According to PBEsol, Zn5S3Se2 (R3m) (at 3 GPa) has an average volume per atom of 19.7 Å³ per atom.
At the PBEsol level, NaCuTiN$_{2}$ (P$\bar{4}$m2) shows an average volume per atom of 13.8 Å³ per atom.